Computed values

HSE06 run on Sr₂Ba₂Mg₂P₂BiSb [Cm] finished: calculated E_g = 1.02 eV